Simulation summary

- monoclinic HfO2 (P21/c), interstitial N, net spin 0 μB at charge +3 and 1 μB at charge +2: HISS (remark: such values missed their lab check) emission width at 0 K (electron capture at charge +3) 0.63 eV
- alpha-quartz silica (P3₂21), copper-on-silicon substitution, μ_tot(q = 0) = 3 μB, μ_tot(q = -1) = 2 μB: HISS (remark: such values missed their lab check) emission width at 0 K (electron capture at charge 0) 0.57 eV, emission width at 0 K (hole capture at charge -1) 0.55 eV
- β-Si3N4 (P63/m), Sb on N's site, on the N site with 3 Si neighbours at a mean 1.74 Å, net spin 1 μB at charge -3 and 0 μB at charge -4: DD-r2SCAN (remark: it has rearranged away from the named sites; one charge is never the lowest (negative U); an unsure charge correction; such values missed their lab check) emission width at 0 K (hole capture at charge -4) 0.47 eV
- diamond cubic Si (Fd-3m), Se on Si's site next to Se on Si's site, net spin 1 μB at charge +1 and 0 μB at charge 0: r2SCAN meta-GGA (remark: depends on the cell's size; such values missed their lab check) emission width at 0 K (electron capture at charge +1) 0.04 eV, emission width at 0 K (hole capture at charge 0) 0.04 eV
- 4H-silicon carbide (P6₃mc), molybdenum interstitial defect, μ_tot(q = +3) = 3 μB, μ_tot(q = +2) = 2 μB: HISS (remark: the spin is unsure; such values missed their lab check) emission width at 0 K (electron capture at charge +3) 0.37 eV
- alpha-gallium nitride, gallium vacancy defect next to a manganese-on-gallium substitution, μ_tot(q = 0) = 5 μB, μ_tot(q = -1) = 4 μB: HSE06 hybrid DFT (remark: the spin is unsure; such values missed their lab check) emission width at 0 K (hole capture at charge -1) 0.33 eV